Calculated properties

orthorhombic Se5 Ta1 (space group Cmcm, no. 63), (010) facet
functional: r2SCAN+D4
surface energy: 0.12 J/m2

Mg30CdZnO32 (space group P4/mmm)
functional: r2SCAN
volume: 9.4 Å³/atom

Ti4WC5 (space group C2/m)
functional: r2SCAN
net moment: 0.00 μB/atom

hexagonal Hf3 N4 Y1 (space group P6₃/mmc, no. 194)
functional: r2SCAN
elongation of the equilibrium shape: 1.24
flatness of the equilibrium shape: 1
share of the equilibrium shape on its main form of face: 56 %
mean surface energy of the equilibrium shape: 1.967 J/m²
formation energy of a 5 nm particle: -1.713 eV per atom
sphericity of the equilibrium shape: 0.92

hexagonal Al9 Ca1 Ni1 (space group P6₃/mmc, no. 194)
functional: r2SCAN
energy of formation: -0.25 eV/atom

tetragonal Ge5 Mn3 (space group P4̄n2, no. 118), (001) facet
functional: r2SCAN
adsorption energy of whole H2O in r2SCAN: -0.65 eV

monoclinic Mn2 O8 Te3 (space group C2/c, no. 15), (100) facet
functional: r2SCAN
surface energy: 0.45 J/m2

tetragonal As1 Mn1 Ni6 (space group P4/mmm, no. 123)
functional: r2SCAN
density: 8.92 g/cm³
energy above competing phases: 32 meV/atom
cohesive energy: 4.42 eV/atom
states at Fermi level: 0.55 per eV per atom